DFT results

r²SCAN+rVV10 predicts that ThLaSb2Te2 (P4/nmm, No. 129) has a calculated density of 7.89 g/cm3, a cohesion energy of 4.93 eV/atom and an electronic density of states at the Fermi level N(EF) of 0.238 per eV per atom. r²SCAN gives GaCoTh (P-62m, No. 189) a calculated density of 10.77 g/cm3, a formation energy ΔEcp relative to the most competing phases of 25 meV/atom, a cohesion energy of 4.95 eV/atom and an electronic density of states at the Fermi level N(EF) of 0.66 per eV per atom. r²SCAN+rVV10 predicts that Ge2Sb2Se5 (P-3m1, No. 164) has a calculated density of 5.81 g/cm3, a formation energy ΔEcp relative to the most competing phases of 41 meV/atom and a cohesion energy of 3.25 eV/atom. r²SCAN+rVV10 gives BiIn2Se (I41/amd, No. 141) a calculated density of 7.84 g/cm3, a formation energy ΔEcp relative to the most competing phases of 45 meV/atom, a cohesion energy of 2.92 eV/atom and an electronic density of states at the Fermi level N(EF) of 0.28 per eV per atom. r²SCAN+rVV10 predicts that Zr4GaSe8 (R-3m, No. 166) has a calculated density of 5.31 g/cm3, a formation energy ΔEcp relative to the most competing phases of 42 meV/atom, a cohesion energy of 5.15 eV/atom and an electronic density of states at the Fermi level N(EF) of 0.33 per eV per atom. r²SCAN gives In31TaS32 (Cm) a calculated density of 5.11 g/cm3, a formation energy ΔEcp relative to the most competing phases of 61 meV/atom and a cohesion energy of 3.43 eV/atom. r²SCAN+rVV10 gives spinel magnesium scandium selenide a calculated density of 4.14 g/cm3, a formation energy ΔEcp relative to the most competing phases of 0 meV/atom and a cohesion energy of 4.83 eV/atom. r²SCAN+rVV10 predicts that RhTaP (Pnma, No. 62) has a calculated density of 12.48 g/cm3, a formation energy ΔEcp relative to the most competing phases of 23 meV/atom, a cohesion energy of 6.78 eV/atom and an electronic density of states at the Fermi level N(EF) of 0.56 per eV per atom. r²SCAN+U predicts that MnPO4 (Pnma) has a calculated density of 3.76 g/cm3 and a formation energy ΔEcp relative to the most competing phases of 5 meV/atom. Experimentally, it has a density of 3.4 g/cm³ (purpurite). r²SCAN predicts that V4AgO10 (Cm, No. 8) has a calculated density of 4.21 g/cm3, a formation energy ΔEcp relative to the most competing phases of 11 meV/atom, a cohesion energy of 5.63 eV/atom and an electronic density of states at the Fermi level N(EF) of 0.19 per eV per atom. r²SCAN gives hcp Tc (P63/mmc) a calculated density of 11.45 g/cm3, a cohesion energy of 6.26 eV/atom and an electronic density of states at the Fermi level N(EF) of 0.898 per eV per atom. As measured, it has a density of 11.5 g/cm³ (at STP) and a cohesive energy of 6.85 eV per atom (hexagonal). r²SCAN+rVV10 gives InI2Br (P1, No. 1) a calculated density of 5.07 g/cm3, a formation energy ΔEcp relative to the most competing phases of 8 meV/atom and a cohesion energy of 2.50 eV/atom. r²SCAN+rVV10 predicts that AuBi7Ge8Te20 (Cm, No. 8) has a calculated density of 7.14 g/cm3, a formation energy ΔEcp relative to the most competing phases of 55 meV/atom and a cohesion energy of 3.02 eV/atom. vdW-DF-cx gives InScTe3 (Cmc21, No. 36) a calculated density of 5.64 g/cm3 and a formation energy ΔEcp relative to the most competing phases of 28 meV/atom. r²SCAN gives Ta4Ti20C12N (P-3m1, No. 164) a calculated density of 6.37 g/cm3, a cohesion energy of 6.80 eV/atom and an electronic density of states at the Fermi level N(EF) of 0.50 per eV per atom. r²SCAN+rVV10 gives BaPuO3 (Pm-3m) a calculated density of 8.50 g/cm3, a formation energy ΔEcp relative to the most competing phases of 47 meV/atom and a cohesion energy of 6.24 eV/atom. In the lab, it shows a density of 8.52 g/cm³ (cubic).